| Crystal | Space group | Functional | Colour CIELAB (L*) | Colour CIELAB (a*) | Colour CIELAB (b*) | Colour CIELAB (C*) |
|---|---|---|---|---|---|---|
| Zr$_{3}$Rh$_{2}$Si$_{4}$ | No. 12 | r2SCAN | 77 | 1 | 4 | 4 |